DFT results

Task: estimate the HSE06 result for a neutral chromium antisite on the scandium site in ScVCr₂O₆ in R3, #146 (40-atom cell).
Answer: calculated maximum bandgap in the neighbourhood of the Fermi energy 2.866 eV, calculated occupied-unoccupied gap 2.866 eV, net spin magnetic moment per cell 13 Bohr magnetons and largest single-site spin moment (m_max) 2.619 Bohr magnetons

Task: estimate the PET-OMat-S (machine-learned potential) result for the (001) ScIrGa surface in Pnma, #62 (15.0 Å film).
Answer: specific surface energy 1.66 J/m^2